{"compound": "tetragonal ordered ZrIn0.5Al0.125Ga0.375", "space_group": "I4/mmm", "method": "PBEsol", "density of states within about 0.4 eV of the Fermi level [states/eV per atom]": 0.614, "energy of mixing from Zr2InAl and Zr2InGa in the P4/mmm structure [meV/atom]": 1.784}
{"compound": "rhombohedral Ti6Al7", "space_group": "R-3m", "method": "PBEsol", "density of states within about 0.4 eV of the Fermi level [states/eV per atom]": 0.651}
{"compound": "CuI3", "space_group": "P-1", "method": "r²SCAN", "density of states within about 0.4 eV of the Fermi level [states/eV per atom]": 0.536}
{"compound": "tetragonal Nb7Mo", "space_group": "P4/mmm", "system": "neutral V(Nb) center (site 1 of 4), 32-atom simulation cell", "method": "PBEsol", "density of states within about 0.4 eV of the Fermi level [states/eV per atom]": 1.187}
{"compound": "A15 Mo3Al", "space_group": "Pm-3n", "system": "Zn(Al) center, 1 in every 8 substituted", "method": "PBEsol", "density of states within about 0.4 eV of the Fermi level [states/eV per atom]": 0.423}
{"compound": "cubic TiCo4Au", "space_group": "F-43m", "system": "Nb(Ti) center, 1 in every 4 substituted", "method": "r²SCAN-L", "remark": "doubtful", "density of states within about 0.4 eV of the Fermi level [states/eV per atom]": 1.147, "spin polarisation near the Fermi level [%]": -59.67, "net spin moment of the cell [μB]": 20.39, "largest spin moment on one atom [μB]": 1.550}
{"compound": "rhombohedral PtCu3Al3", "space_group": "R3m", "system": "neutral V(Al) center (next to 6 Al and 6 Cu), 28-atom simulation cell", "method": "HSE06", "density of states within about 0.4 eV of the Fermi level [states/eV per atom]": 0.289}
{"compound": "orthorhombic ZrCoGa2", "space_group": "Cmcm", "system": "neutral N(i) center, 32-atom simulation cell", "method": "r²SCAN+rVV10", "density of states within about 0.4 eV of the Fermi level [states/eV per atom]": 0.494}